Simulation summary

Formula & Symmetry & Theory & Calculated bandgap energy [eV] \\
\hline
Ti3Co2In3 & P-62m & BLYP & 0.00 \\